{"formula": "gallium(III) nitride", "case": "chlorine at the nitrogen position (ClN), N_defect = 1e20 cm^-3, charge state +2, free-carrier scattering omitted", "xc": "r²SCAN + T-matrix and Boltzmann transport", "remark": "this method missed its lab check on dopants that give free carriers; the defect's scattering is probably a little low", "mean phonon-defect scattering rate from the force-constant change alone (1 THz) [ns⁻¹]": 0.054, "mean phonon-defect scattering rate from the force-constant change alone (1.5 THz) [ns⁻¹]": 0.31, "mean phonon-defect scattering rate from the force-constant change alone (2 THz) [ns⁻¹]": 1.2, "mean phonon-defect scattering rate from the force-constant change alone (3 THz) [ns⁻¹]": 30, "mean phonon-defect scattering rate from the force-constant change alone (4 THz) [ns⁻¹]": 88, "mean phonon-defect scattering rate from the force-constant change alone (6 THz) [ns⁻¹]": 70}
{"formula": "a-SiO2 functionalized with OH at 4.1 groups/nm²", "case": "C atom (in a molecule with no bond to the surface; bonded to 3 H and Si; one of 6 alike) of intact adsorbed SiMe3(NHSiMe3), surface coverage 0.69 nm⁻²", "xc": "r²SCAN+rVV10", "remark": "one small patch, and a learned potential made the glass; the surface is metastable, as it has a lower form", "bond length C-H [Å]": 1.09, "bond length C-Si [Å]": 1.87, "height above the adsorbate-free surface's top heavy atom [Å]": 2.2}
{"formula": "the aqueous conversion of [Hg(C2H7NO)(H2O)3]²⁺ (roughly trigonal bipyramidal, singlet, ligand bound by 1 alcohol OH and 1 amine N, protonated at coordinated alcohol O) to [Hg(C2H7NO)(H2O)4]²⁺ (square pyramidal, singlet, ligand bound by 1 amine N, protonated at alcohol O)", "case": "balanced by liquid water; ligand, in any protonation state: ethanolamine", "xc": "r²SCAN-D4/SMD//B3LYP-D4 with no outer waters", "remark": "not checked against measurements", "standard Gibbs energy change at 25 °C [kJ/mol]": 6.5}
{"formula": "thermal ALD of NiAl on Al/Ni-terminated NiAl(110) from Ni(tmeda)Cl2, then Al(CH3)2Cl, then H2", "case": "doses: 10 Pa for 2 s then 100 Pa for 10 s then 100 Pa for 10 s, with 5 s purges, tmeda: tetramethylethylenediamine", "xc": "a mean-field microkinetic model on RPBE//rev-vdW-DF2 (worse than guessing on published processes)", "remark": "this model missed its lab check; the model has no sink for the precursor's carbon, so any that stays limits growth; the precursor may be bound too weakly, as this method favours another spin; no growth of NiAl; that may be false, as this functional puts deposition too far uphill", "net Al growth per cycle (100 °C) [atoms/nm²]": 0.00, "net Ni growth per cycle (100 °C) [atoms/nm²]": 0.00, "net Al growth per cycle (400 °C) [atoms/nm²]": 0.10, "net Ni growth per cycle (400 °C) [atoms/nm²]": 0.070}